Computed values

With DFT-r2SCAN, we obtain for Ge3N4 (space group P63/m, hexagonal) (β-Si3N4-type structure, in tension along [10-10], other stresses relaxed) a length of the most stretched Ge–N bond at 12.5% tensile strain of 1.966 Å, a length of the most stretched Ge–N bond at 15% tensile strain of 1.999 Å, a length of the most stretched Ge–N bond at 17.5% tensile strain of 2.041 Å, a length of the most stretched Ge–N bond at 20% tensile strain of 2.092 Å and a length of the most stretched Ge–N bond at 22.5% tensile strain of 2.174 Å.